{"compound": "Pd/Pd(100) (ε = +2%, T = 720 K, F = 100 ML/s)", "method": "PBE hop and exchange barriers with kinetic Monte Carlo", "fraction of atoms exchanged into the seed layer [%]": 0.0}